DFT results

Sn4Sb2P [R-3m], (10-14) surface by r2SCAN+rVV10 -> surface energy 0.56 J/m²
imiterite (Ag2HgS2) [P21/c], (10-1) surface by r2SCAN+rVV10 -> surface energy 0.55 J/m²
strontium copper silicide SrCu6Si2 [P4/mmm], (102) surface by DFT (r2SCAN) -> surface energy 1.23 J/m²
(1-10)-oriented CdZn15Ge16As8P24 surface [P1] by DFT (r2SCAN) -> surface energy 0.86 J/m²
TaGe [Cmcm], (010) surface by DFT (r2SCAN) -> surface energy 1.37 J/m²
sodium palladium boride NaPd3B [Pm-3m], (210) surface by DFT (r2SCAN) -> surface energy 1.40 J/m²
(230)-oriented Hg4Te3Se surface [Pmn21] by r2SCAN+rVV10 -> surface energy 0.23 J/m²
(011)-oriented intermetallic Y12Ag5In surface [Immm] by DFT (r2SCAN) -> surface energy 1.13 J/m²
(10-10)-oriented intermetallic TiRh3Zn2 surface [P-3m1] by r2SCAN+rVV10 -> surface energy 2.51 J/m²
(121)-oriented intermetallic SrAuGa surface [Imm2] by r2SCAN+rVV10 -> surface energy 0.94 J/m²
Y16Mo15O44(AsO4) [P-1], (211) surface by r2SCAN+U -> surface energy 1.59 J/m²
niobium carbide Nb10C7 [C2/m], (130) surface by DFT (r2SCAN) -> surface energy 2.68 J/m²
(001)-oriented intermetallic YPdAg surface [Pmma] by DFT (r2SCAN) (remark: perhaps lowered by a distortion) -> surface energy 0.91 J/m²
(111)-oriented intermetallic Nb3Tc surface [Fm-3m] by DFT (r2SCAN) -> surface energy 2.86 J/m²
cadmium aluminum oxide CdAl4O7 [C2/c], (111) surface by DFT (r2SCAN) -> surface energy 1.35 J/m²
(10-11)-oriented SrTiSi3O9 surface [P-6c2] by DFT (r2SCAN) (remark: perhaps lowered by a distortion) -> surface energy 1.38 J/m²
(122)-oriented intermetallic Mn3Os13 surface [Amm2] by DFT (r2SCAN) -> surface energy 3.02 J/m²
(101)-oriented rutile ruthenium(IV) oxide surface by DFT (r2SCAN) -> surface energy 1.60 J/m²
silver tantalum nitride AgTaN2 [I-42d], (213) surface by DFT (r2SCAN) (remark: may be polar) -> surface energy 1.87 J/m²
Ti16C5N3 [Cm], (100) surface by DFT (r2SCAN) -> surface energy 2.38 J/m²
(10-11)-oriented CaSiTeO6 surface [P312] by DFT (r2SCAN) (remark: may be polar) -> surface energy 1.21 J/m²
(11-20)-oriented HfSeS surface [P3m1] by r2SCAN+rVV10 -> surface energy 1.00 J/m²
zirconium molybdenum oxide ZrMoO4 [P2/c], (11-1) surface by DFT (r2SCAN) -> surface energy 1.12 J/m²
Ga4Sb3As [P-43m], (310) surface by r2SCAN+rVV10 -> surface energy 0.78 J/m²
lutetium nickel telluride Lu7Ni2Te2 [Imm2], (001) surface by DFT (r2SCAN) -> surface energy 0.94 J/m²
zirconium tin oxide ZrSnO4 [P2/c], (110) surface by DFT (r2SCAN) -> surface energy 1.42 J/m²
barium calcium gallium oxide BaCaGa4O8 [Imm2], (110) surface by DFT (r2SCAN) -> surface energy 1.43 J/m²
(011)-oriented CNSOF5 surface [P-1] by r2SCAN+rVV10 -> surface energy 0.10 J/m²
(211)-oriented antiperovskite Ca3PbO surface by DFT (r2SCAN) -> surface energy 0.94 J/m²
(110)-oriented intermetallic TaW4 surface [I4/m] by DFT (r2SCAN) -> surface energy 3.91 J/m²
(210)-oriented G-phase Hf6Co7Al16 surface by DFT (r2SCAN) -> surface energy 2.20 J/m²
(111)-oriented intermetallic Li2CuAl surface [F-43m] by DFT (r2SCAN) -> surface energy 0.83 J/m²